DFT results

We ran harmonic transition-state theory on r2SCAN+rVV10//rev-vdW-DF2 on the reaction Rh(CH2CHCHCH2)(Cp)* + O* → Rh(CH2CHCCH2)(Cp)* + OH* on Rh(111) (remark: the same calculation in rev-vdW-DF2 missed its lab check on barriers; an adsorbate's ring lies on the surface, and has nearly left its metal; the slab's lower magnetic state isn't used) and found that its log10 of the forward rate constant in s⁻¹ (200 °C, per site at unit coverages) is -4.0, its log10 of the forward rate constant in s⁻¹ (300 °C, per site at unit coverages) is -1.2 and its log10 of the forward rate constant in s⁻¹ (400 °C, per site at unit coverages) is 0.9.